Calculations on a complex of Zr incorporated on the Ga sublattice and the Ga vacancy in beta-gallium oxide (ground-state structure at each charge state q) with DFT-r2SCAN (remark: not checked against measurements) yield an Ω$_{rel}$ at q = 0 of 4.6 Å^3.

With LAK on r2SCAN geometries, we obtain for InAlP$_{2}$ (P-4m2) with 6.25% of the P sites occupied by Si (1.4×10²¹ cm⁻³) (ordered alloy, neutral dopants in a periodic supercell, undoped r2SCAN lattice parameters, without SOC) (remark: not checked against measurements) a cell volume times rms matrix element of the dopant potential between valence states separated by 0.78 Å⁻¹ and lying 0.21 eV from the band edge of 190 eV Å³.